Computed values

Crystal	Symmetry	Theory	Formation energy [eV per atom]
NbZr2O6	P-3m1	PBEsol	-3.13